Computed values

| crystal | case | functional | remark | E_seg (referenced to the film center, negative if favorable) [eV per Al] |
|---|---|---|---|---|
| m-HfO2 (-111) slab in vacuum (P21/c, 6 cation layers) | bare, doped with 1 Al for Hf and 1 F for O per 44 Å² cell, dopants in the second cation layer | r²SCAN+rVV10 | this method missed its lab check | -0.272 |